Calculated properties

crystal	theory	remark	result
InGaO<sub>3</sub>(11-20) on top of AgGaS<sub>2</sub>(101)	r²SCAN+rVV10 with HSE06 band edges	-	hole barrier from the film into the substrate -1.99 eV; electron barrier from the substrate into the film -0.96 eV
La<sub>2</sub>SiO<sub>5</sub>(010) on top of InGaSb<sub>2</sub>(100) [zincblende (110)]	r²SCAN+rVV10 with HSE06 band edges	-	hole barrier from the film into the substrate -3.79 eV; electron barrier from the substrate into the film 2.34 eV
orthorhombic perovskite BaTiO<sub>3</sub>(010) on top of Bi<sub>2</sub>O<sub>2</sub>Se(103)	r²SCAN+rVV10 with HSE06 band edges	-	hole barrier from the film into the substrate -1.73 eV
AgAlTe<sub>2</sub>(110) on top of AgInSe<sub>2</sub>(110)	r²SCAN+rVV10 with HSE06 band edges	not checked against measurements	hole barrier from the film into the substrate 0.35 eV; electron barrier from the substrate into the film 1.43 eV
InNbO<sub>4</sub>(110) on top of Rb<sub>2</sub>S<sub>3</sub>(100)	r²SCAN+rVV10 with HSE06 band edges	-	hole barrier from the film into the substrate -3.28 eV; electron barrier from the substrate into the film -0.80 eV
AgInS<sub>2</sub>(101) on top of CuInSe<sub>2</sub>(101)	r²SCAN+rVV10	not checked against measurements	hole barrier from the film into the substrate -0.75 eV; electron barrier from the substrate into the film 0.02 eV
I-42d ZnSiAs2(110) on P-4m2 InGaP2(100) [zincblende (110)]	r²SCAN+rVV10	not checked against measurements	hole barrier from the film into the substrate 0.23 eV; electron barrier from the substrate into the film 0.17 eV
ThO<sub>2</sub>(110) on top of OsSb<sub>2</sub>(110)	r²SCAN+rVV10 with HSE06 band edges	-	hole barrier from the film into the substrate -2.18 eV; electron barrier from the substrate into the film 2.97 eV